Calculated properties

Within DFT (r2SCAN), Nb6Sr7O21 (No. 148) is found to have an elastic constant (C11) of 267 GPa, an elastic constant (C12) of 108 GPa, an elastic constant (C13) of 89.9 GPa, an elastic constant (C33) of 203 GPa, an elastic constant (C44) of 70.0 GPa and an elastic constant (C14) of 4.2 GPa.

Within r2SCAN+rVV10, KNp2S4 (P2/m) is found to have a states at Fermi level with spin-orbit coupling of 0.22 per eV per atom.

Ni2GaSeS2 (P1) was studied in DFT (r2SCAN), where its electron density of states mass equals 4.6 m_e, its effective density of conduction states at 300 K equals 2.5e+20 per cm³, its distance to the next conduction band of its spin equals 0.01 eV, its hole mass equals 1.9 m_e, its hole density of states mass equals 3.1 m_e and its effective density of valence states at 300 K equals 1.4e+20 per cm³.

Within DFT (r2SCAN), FeMnTiHf (No. 99) is found to have a computed band gap with spin-orbit coupling of 0.00 eV.

Cs4BrClF2 (No. 10) was studied in r2SCAN+rVV10, where its electron mass (at 2° from the normal to the ab plane) equals 0.44 m_e and its electron mass (across that direction) equals 0.41 m_e.

Within hybrid DFT (HSE06), UCs3Br2Cl6 (No. 12) is found to have a computed band gap of 2.02 eV.

MoGdO4Br (No. 2) was studied in DFT (r2SCAN), where its net magnetic moment equals 0.00 μB per atom.

Within DFT (r2SCAN), RhFeSc2 (No. 123) is found to have a unscreened plasma energy of free electrons of 4.47 eV, a least unscreened plasma energy over polarisations of 4.32 eV, a lowest plasmon of 12.55 eV, a sunlight absorbed by an opaque piece of 42 %, a daylight through a 10 nm film of 29 % and a width of hyperbolic range of 0.00 eV.

Within r2SCAN shifted to the HSE06 gap+SOC, BiAsS3 (No. 62) is found to have a refractive index at long wavelengths of 3.54, an electronic permittivity of 12.6, a refractive index at 589 nm of 3.92, a birefringence at long wavelengths of 0.108, a birefringence at 589 nm of 0.137 and an onset of direct absorption at 1 per μm of 0.82 eV.

YFe2Ga (Pmma) was studied in DFT (r2SCAN), where its nearest neighbours (Fe–Fe) equals 2.43 Å, its nearest neighbours (Fe–Ga) equals 2.54 Å and its nearest neighbours (Y–Fe) equals 2.86 Å.

Cr4InCoSe8 (No. 216) was studied in DFT (r2SCAN), where its volume equals 21.6 Å³ per atom.

Within DFT (r2SCAN), AlMn3Nb2 (No. 194) is found to have a net magnetic moment of 0.00 μB per atom.

Within DFT (r2SCAN), GaPtPdLa (No. 187) is found to have a states at the Fermi level per eV per atom of its element (La 5d) of 0.52, a states at the Fermi level per eV per atom of its element (La 4f) of 0.084, a states at the Fermi level per eV per atom of its element (Pd 4d) of 0.14, a states at the Fermi level per eV per atom of its element (Pt 5d) of 0.16, a states at the Fermi level per eV per atom of its element (Ga 4s) of 0.046 and a states at the Fermi level per eV per atom of its element (Ga 4p) of 0.55.

CoCa3N3 (No. 176) was studied in DFT (r2SCAN), where its largest spin moment within a sphere equals 2.22 μB.

V4WMn (P2/m) was studied in DFT (r2SCAN), where its field gradient Vzz (W) equals 9.75 ×10²¹ V/m², its field gradient's asymmetry (W) equals 0.99, its field gradient Vzz (Mn) equals 0.78 ×10²¹ V/m², its field gradient's asymmetry (Mn) equals 0.19, its quadrupole coupling size (Mn) equals 6.21 MHz and its highest NQR line (Mn) equals 1.85 MHz.

Ti2O (Pnnm) was studied in DFT (r2SCAN), where its reflectance (450 nm) equals 50 %, its reflectance (550 nm) equals 53 %, its reflectance (633 nm) equals 51 % and its reflectance (650 nm) equals 51 %.

HgGeF6 (No. 148) was studied in r2SCAN shifted to the HSE06 gap, where its refractive index at long wavelengths equals 1.55, its electronic permittivity equals 2.39, its refractive index at 589 nm equals 1.56, its birefringence at long wavelengths equals 0.001, its birefringence at 589 nm equals 0.001 and its Abbe number equals 56.

Within DFT (r2SCAN), Au4PdHf (No. 12) is found to have a unscreened plasma energy of free electrons of 3.87 eV, a least unscreened plasma energy over polarisations of 3.63 eV, a sunlight absorbed by an opaque piece of 44 %, a daylight through a 10 nm film of 26 %, a width of hyperbolic range of 0.00 eV and a mean interband ε2 from 800 to 2500 nm of 37.

Within DFT (r2SCAN), YbNiGa2 (Cmcm) is found to have a bulk modulus of 81 GPa.

VY2O5 (No. 15) was studied in r2SCAN+U, where its shear modulus equals 49.9 GPa, its Young's modulus equals 127 GPa, its Poisson ratio equals 0.28, its density equals 4.56 g/cm³, its hydrostatic bulk modulus equals 93.0 GPa and its universal anisotropy index equals 0.88.

Within DFT (r2SCAN), Sn2Ni9Ta (No. 123) is found to have a states at the Fermi level of 0.32 per eV per atom.

Within r2SCAN+rVV10, the Mössbauer hyperfine parameters of 119Sn in Sn4HgBr8 (No. 12) is found to have a mean isomer shift against CaSnO3 or SnO2 of 3.87 mm/s.

Within DFT (r2SCAN), TbLaS3 (No. 62) is found to have a nearest neighbours (Tb–S) of 2.77 Å and a nearest neighbours (La–S) of 2.87 Å.

Sn3MnSr4O12 (No. 229) was studied in r2SCAN+SOC, where its magnetic anisotropy constant equals 0.0004 MJ/m³ and its magnetic anisotropy energy equals 0.0007 meV per magnetic atom.